Computed values

## near-interfacial V_O in an amorphous Al₂O₃/InGaZn₄O₇ bilayer, both layers amorphous, 2.6 Å into the amorphous InGaZn4O7 from interface 2, at a site bonded to 3 In
HSE results
remark: one site in one model; a metastable level; the glass itself may hold the carrier; not converged with the cell's size; a lower structure may be missing; this method missed its lab check; includes rebonding
vertical CTL (+1 → +2) referenced to the VBM of a-InGaZn₄O₇: 1.57 eV
relaxation energy after the vertical transition from charge +1 to +2: 0.83 eV
mass-weighted displacement ΔQ between charge states +2 and +1: 4.8 amu^½ Å

## O interstitial near the amorphous HfO₂/amorphous InGaZn₄O₇ interface, 3.3 Å into the amorphous InGaZn4O7 from interface 1, bonded to 1 O + 2 Zn at charge 0, bonded to 1 Hf + 3 Zn at charge -2
HSE results
remark: one site in one model; a metastable level; includes a wider rearrangement of the stack; the defect moves or rebonds away from this site; not converged with the cell's size; its depth differs with its charge; this method missed its lab check; includes rebonding
vertical CTL (-1 → -2) referenced to the VBM of a-InGaZn₄O₇: 2.64 eV
relaxation energy after the vertical transition from charge -1 to -2: 1.45 eV
mass-weighted displacement ΔQ between charge states -1 and -2: 8.2 amu^½ Å